Simulation summary

crystal & space group & system & functional & remark & result \\
\hline
orthorhombic Mg₂SiO₄(101) grown on tetragonal Pb₂ZrTiO₆(110) [perovskite (100)] & - & - & r2SCAN+rVV10 with HSE06 band edges & this method missed its lab check & band offset CBM(Mg₂SiO₄) − CBM(Pb₂ZrTiO₆) 2.25 eV \\
BiIrS & P2₁/c & - & r2SCAN & - & Vzz at the Ir nucleus -6.56 ×10²¹ V/m²; quadrupole asymmetry parameter for iridium 0.65 \\
MoAl₅ on an AlGaN₂(0001̄) substrate & - & - & r2SCAN & - & γ_int 0.29 J/m2 \\
La₈CoRh₂Ir & P2/m & - & r2SCAN & - & Vzz at the Ir nucleus 17.0 ×10²¹ V/m²; quadrupole asymmetry parameter for iridium 0.86; magnitude of CQ(Ir) 335 MHz; position of the highest-frequency peak in the iridium NQR spectrum 187 MHz \\
Nb₃Pt₄Al₂ & C2/m & - & r2SCAN & - & width of the energy range where the principal components of Re ε differ in sign 0.00 eV \\
Ba₂RhIrSn₄ & Amm2 & Mössbauer hyperfine parameters of 193Ir & r2SCAN & - & QS(Ir) -2.01 mm/s; Vzz at the Ir nucleus -11.4 ×10²¹ V/m²; quadrupole asymmetry parameter for iridium 0.95 \\
HfFeCoSn & F-43m & - & r2SCAN+SOC & - & Fe orbital moment for magnetization along the a axis 0.045 μB \\
CoAuTe₄ & P2/m & - & r2SCAN+SOC & - & Co orbital magnetic moment (spin quantization axis along b) 0.018 μB; Co orbital moment for magnetization along [403] 0.014 μB \\
Sc₆RuPd & I4/mmm & - & r2SCAN & - & mean-field estimate of the ordering temperature 578 K; Curie–Weiss temperature 578 K; spin wave stiffness D 217 meV Å²; exchange stiffness constant 1.9 pJ/m \\
Ni3Au2Ga2 & R-3m & 197Au Mössbauer spectrum & r2SCAN & - & QS(Au) -1.02 mm/s; Vzz at the Au nucleus -9.58 ×10²¹ V/m²; quadrupole asymmetry parameter for gold 0.00 \\
CsIrP & P4/nmm & Mössbauer hyperfine parameters of 193Ir & r2SCAN+rVV10 & - & Ir Mössbauer shift δ (w.r.t. Ir metal) -0.40 mm/s; QS(Ir) 1.01 mm/s; Vzz at the Ir nucleus 6.56 ×10²¹ V/m²; quadrupole asymmetry parameter for iridium 0.00 \\
TlBa₂(OH)₇ & C2/c & hole carriers & r2SCAN+SOC & The holes are so heavy that they may hop rather than move in bands, which the calculation assumes & peak τ-scaled power factor σS²/τ at 300 K 6.6 ×10¹⁰ W/(m K² s); peak τ-scaled power factor σS²/τ at 600 K 6.3 ×10¹⁰ W/(m K² s); peak τ-scaled power factor σS²/τ at 900 K 5.7 ×10¹⁰ W/(m K² s) \\
NbCrB₄ & P6/mmm & - & r2SCAN+SOC & - & orbital magnetic moment of chromium with spins along c -0.001 μB; Cr orbital moment for magnetization along the a axis -0.013 μB \\
tetragonal HfGeO₄(112) grown on cubic PbSe(110) & - & - & r2SCAN+rVV10 with HSE06 band edges & this method missed its lab check & band offset CBM(HfGeO₄) − CBM(PbSe) 3.09 eV \\
AmVO₄ & Fddd & - & r2SCAN & - & Am 6d orbital occupancy per atom 1.1; centroid of the occupied Am 6d PDOS (E_VBM = 0) -4.63 eV; Am 5f orbital occupancy per atom 6.1; centroid of the occupied Am 5f PDOS (E_VBM = 0) -0.60 eV; V 3d orbital occupancy per atom 2.9; centroid of the occupied V 3d PDOS (E_VBM = 0) -4.97 eV \\
SrTiO₃ & R3̄c & Ti on the Sr site & r2SCAN with HSE06 band edges & further charges may be stable; By its imaginary polar vibration the perfect crystal would distort at 0 K, and these numbers are for the undistorted form & Ec − ε(+2/+1) 0.62 eV \\
ordered GeTe₀.₈Se₀.₂ & C2/m & n-type carriers & HSE06+SOC & - & peak τ-scaled power factor σS²/τ at 900 K 330 ×10¹⁰ W/(m K² s) \\
Sr₄Ta₂O₉ & P6₃/m & hole carriers & HSE06+SOC & The holes are so heavy that they may hop rather than move in bands, which the calculation assumes & thermoelectric power at 900 K and a carrier density of 1e+18 cm⁻³ 840 uV/K; thermoelectric power at 900 K and a carrier density of 1e+19 cm⁻³ 641 uV/K; thermoelectric power at 900 K and a carrier density of 1e+20 cm⁻³ 443 uV/K; thermoelectric power at 900 K and a carrier density of 1e+21 cm⁻³ 245 uV/K \\
RbZn₂(BO₃)Br₂ & R32 & temperature: 300 K & r2SCAN & - & percent 4-phonon contribution to τ⁻¹ of heat-carrying phonons 16; percent of lattice heat conduction due to interband phonon tunneling 14 \\
Sr₂TaN₃ & C2/c & W at the Ta position, growth conditions most conducive to defect formation & r2SCAN with HSE06 band edges & - & defect formation energy at the valence band maximum (q = 0) 0.54 eV \\
SrB12H12 & P31c & at 300 K & r2SCAN & - & upper cut-off frequency enclosing 50% of the integrated spectral thermal conductivity κ(ω) for 100 nm grains 52 cm-1; upper cut-off frequency enclosing 90% of the integrated spectral thermal conductivity κ(ω) for 100 nm grains 90 cm-1 \\
Y₄CoPt₃ & Pmm2 & - & r2SCAN & - & Vzz at the Co nucleus 1.05 ×10²¹ V/m²; quadrupole asymmetry parameter for cobalt 0.24; magnitude of CQ(Co) 10.7 MHz; position of the highest-frequency peak in the cobalt NQR spectrum 2.28 MHz \\
CaNb₂O₃(PO₄)₂ & C2/c & hole carriers & HSE06+SOC & - & peak τ-scaled power factor σS²/τ at 600 K 7.7 ×10¹⁰ W/(m K² s); peak τ-scaled power factor σS²/τ at 900 K 10 ×10¹⁰ W/(m K² s) \\
BaPtIO₆ & P312 & - & r2SCAN & - & spacing between the uppermost valence band and the next one of like spin 1.32 eV \\